When Sc2Mg2CuAu2Zn [P-4m2] is calculated with r²SCAN, the width of the photon-energy range with hyperbolic dispersion is 0.00 eV and the average interband contribution to Im(ε) in the 800–2500 nm range is 35. We ran r²SCAN on Sc4Al3 [P6/mmm] and found that its width of the photon-energy range with hyperbolic dispersion is 0.00 eV and its average interband contribution to Im(ε) in the 800–2500 nm range is 29. When tetragonal Sc5Rh4In [P4/mmm] is calculated with r²SCAN, the width of the photon-energy range with hyperbolic dispersion is 0.00 eV and the average interband contribution to Im(ε) in the 800–2500 nm range is 41. We ran r²SCAN on tetragonal Ti2P [I4/mmm] and found that its width of the photon-energy range with hyperbolic dispersion is 0.00 eV and its average interband contribution to Im(ε) in the 800–2500 nm range is 38. When orthorhombic Pd3GeAs [Pmc21] is calculated with r²SCAN, the width of the photon-energy range with hyperbolic dispersion is 0.00 eV and the average interband contribution to Im(ε) in the 800–2500 nm range is 43. We ran r²SCAN on tetragonal Sr2ScPt7P3 [I-4m2] and found that its width of the photon-energy range with hyperbolic dispersion is 0.00 eV and its average interband contribution to Im(ε) in the 800–2500 nm range is 33. We ran r²SCAN on Mg8IrCu2 [C2/m] and found that its width of the photon-energy range with hyperbolic dispersion is 0.00 eV and its average interband contribution to Im(ε) in the 800–2500 nm range is 48. We ran r²SCAN on hexagonal BaPd2Al [P63/mmc] and found that its width of the photon-energy range with hyperbolic dispersion is 0.00 eV and its average interband contribution to Im(ε) in the 800–2500 nm range is 27. We ran r²SCAN on orthorhombic SrPtZn2 [Pnma] and found that its width of the photon-energy range with hyperbolic dispersion is 0.00 eV and its average interband contribution to Im(ε) in the 800–2500 nm range is 31. We ran r²SCAN on orthorhombic Hf2ZrIr3 [Cmmm] and found that its width of the photon-energy range with hyperbolic dispersion is 0.00 eV and its average interband contribution to Im(ε) in the 800–2500 nm range is 35. When monoclinic Ru3Rh2Pt [C2/m] is calculated with r²SCAN, the width of the photon-energy range with hyperbolic dispersion is 0.00 eV and the average interband contribution to Im(ε) in the 800–2500 nm range is 92. When tetragonal Ca2Pt4GaAl3 [P-4m2] is calculated with r²SCAN, the width of the photon-energy range with hyperbolic dispersion is 0.00 eV and the average interband contribution to Im(ε) in the 800–2500 nm range is 48.